DFT results

V_O near the SiO2/Si3N4 interface, d = 2.6 Å from interface 2 into a-SiO2, local coordination 2 × Si
functional: HISS
remark: one site in one model; a metastable level in HSE06; the same calculation in HSE06 missed its lab check
transition level above valence band of amorphous Si3N4 (+1/0): 0.56 eV